Computed values

Crystal  Space group  Case  Theory  Remark  Result
TaRh2Al5  Cm  -  PET-OMAD-S (machine-learned potential)  without LO-TO splitting  highest phonon wavenumber at q = 0 (without LO–TO splitting) 394 1/cm
C26H8F4N4S2  P21/c  pressurized to 0.5 GPa  HSE06+D3  -  maximum first-shell bond length around nitrogen 1.156 Å; (V − V0)/V0 -4.163 %
HfTiSi  P4/nmm  -  HISS  -  mean atomic volume 17.6 A^3/atom
ScSbSe3  -  two-dimensional crystal, +0.8% in-plane biaxial strain  LDA  doubtful  ionization energy 6.49 eV
TiCo4Ni  F-43m  -  PBEsol  -  electronic density of states near the Fermi level (within about 0.2 eV) 1.556 states/eV per atom; spin polarization ratio near the Fermi energy -69.93 %; modulus of rigidity (Hill average) 86.35 GPa; isotropic Young's modulus in the Voigt–Reuss–Hill (VRH) scheme 226.4 GPa; C11 299.7 GPa; C12 149.4 GPa
LaAuO2  Pnnm  under biaxial strain of +1.5% in the (010) plane, other dimensions fixed  r2SCAN  -  strain energy per atom 4.317 meV atom⁻¹; average in-plane normal stress (+ tensile, − compressive) 2.899 GPa
MoAl5  R32  -  HSE06  -  C33 292.4 GPa; C44 105.2 GPa; νH 0.203; longitudinal wave speed cL in a polycrystal 7.808 km/s; transverse wave speed cT in a polycrystalline solid 4.768 km/s; Debye characteristic temperature from elastic data 633.1 K
ordered NaIn0.5Al0.5Se2  I-4  -  PBEsol  -  formation energy from the elements -0.89 eV/atom
Hf6TiMnPd4  I4mm  shear strain of +4.5% between the [110] and [001] directions  r2SCAN  not the ground state; doubtful  net magnetic moment μ 0.18 Bohr magnetons per atom
Ti2Al5  R-3m  -  EAM (force field)  -  B0 70 GPa
VTl2F4  I4/mmm  under biaxial strain of -3% in the (110) plane, other dimensions fixed  PBEsol  -  electronic density of states near the Fermi level (within about 0.2 eV) 0.442 states/eV per atom; spin polarization ratio near the Fermi energy 72.42 %; maximum local spin moment 1.906 Bohr magnetons; strain energy per atom 12.22 meV atom⁻¹; average in-plane normal stress (+ tensile, − compressive) -4.058 GPa
CaLuSi2  Amm2  -  HSE06  -  formation energy from the elements -0.62 eV/atom
ZrTa3C4  C2/m  uniaxial [100] strain of +1.6%, laterally clamped  r2SCAN  -  electronic density of states near the Fermi level (within about 0.2 eV) 0.288 states/eV per atom; strain energy per atom 4.953 meV atom⁻¹; σ_uniaxial (tensile > 0) 8.721 GPa
HgZnSeTe  Pmn21  -1% uniaxial strain along [100]  PBEsol  -  mean atomic volume 27.9 A^3/atom
Cd4Hf3SnO12  P-1  -1.5% uniaxial strain along [001]  r2SCAN  -  maximum first-shell bond length around oxygen 2.421 Å; average transverse strain 0.386 %
SrTi3O7  P21/m  +2% uniaxial strain along [100], other dimensions held  MACE-MPA-0 (machine-learned potential)  -  strain energy per atom 2.167 meV atom⁻¹; σ_uniaxial (tensile > 0) 2.621 GPa